Formula  Symmetry  Functional  Result
BaThIr2Si6  P4mm, no. 99  r2SCAN, with independent particles  thin-film extinction coefficient (k) at λ = 193 nm 2.34; thin-film refractive index (n) at λ = 193 nm 1.71; film thickness required to reach an optical density of 3 at 193 nm 46 nm
α-ThSi2-type LaSi2  I41/amd, no. 141  r2SCAN, with independent particles  thin-film extinction coefficient (k) at λ = 193 nm 2.22; thin-film refractive index (n) at λ = 193 nm 1.35; film thickness required to reach an optical density of 3 at 193 nm 49 nm
GeSb3O6  P21, no. 4  r2SCAN+rVV10 with the gap of HSE06, with independent particles  thin-film extinction coefficient (k) at λ = 193 nm 1.22; thin-film refractive index (n) at λ = 193 nm 2.25
SiTeS  P21/c, no. 14  r2SCAN with the gap of HSE06, with independent particles  thin-film extinction coefficient (k) at λ = 193 nm 1.59; thin-film refractive index (n) at λ = 193 nm 2.35
Sr4Al2TaNbO12  P4/mmm, no. 123  r2SCAN with the gap of HSE06, with independent particles  thin-film extinction coefficient (k) at λ = 193 nm 1.11; thin-film refractive index (n) at λ = 193 nm 2.39
Ga2AlV3O12  P-1  r2SCAN with the gap of HSE06, with independent particles  thin-film extinction coefficient (k) at λ = 193 nm 1.10; thin-film refractive index (n) at λ = 193 nm 2.21
CaDyTiNbO4N2  Pc, no. 7  r2SCAN with the gap of HSE06, with independent particles  thin-film extinction coefficient (k) at λ = 193 nm 1.25; thin-film refractive index (n) at λ = 193 nm 2.06
ordered Hf0.5Zr0.5O  P321, no. 150  r2SCAN, with independent particles  thin-film extinction coefficient (k) at λ = 193 nm 0.85; thin-film refractive index (n) at λ = 193 nm 1.50; film thickness required to reach an optical density of 3 at 193 nm 127 nm
HgTaS2  P-6m2, no. 187  r2SCAN+rVV10, with independent particles  thin-film extinction coefficient (k) at λ = 193 nm 1.66; thin-film refractive index (n) at λ = 193 nm 2.34; film thickness required to reach an optical density of 3 at 193 nm 63 nm
CoFe2Se2S  Pmmn, no. 59  r2SCAN with the gap of HSE06, with independent particles  thin-film extinction coefficient (k) at λ = 193 nm 0.98; thin-film refractive index (n) at λ = 193 nm 2.09
Zn3In8Sn3N14  P21, no. 4  r2SCAN+rVV10 with the gap of HSE06, with independent particles  thin-film extinction coefficient (k) at λ = 193 nm 1.18; thin-film refractive index (n) at λ = 193 nm 2.23
Pb3MoO6  Pnma, no. 62  r2SCAN with the gap of HSE06, with independent particles  thin-film extinction coefficient (k) at λ = 193 nm 1.27; thin-film refractive index (n) at λ = 193 nm 2.24